Calculated properties

formula, system, theory, "Al Bader charge (mean of 2 atoms, 1.6 Å from defect centre) [e]", atoms-in-molecules (AIM) charge of one oxygen atom 2.2 Å from the defect's center [e], "Al Bader charge (mean of 2 atoms, 2.3 Å from defect centre) [e]", "O Bader charge (mean of 2 atoms, 2.4 Å from defect centre) [e]", atoms-in-molecules (AIM) charge of one oxygen atom 2.9 Å from the defect's center [e], atoms-in-molecules (AIM) charge of one aluminum atom 3.0 Å from the defect's center [e]
α-Al2O3, "fluorine–nitrogen defect pair (F_O–N_O), defect charge of 0", r²SCAN, 2.49, -1.68, 2.50, -1.68, -1.67, 2.51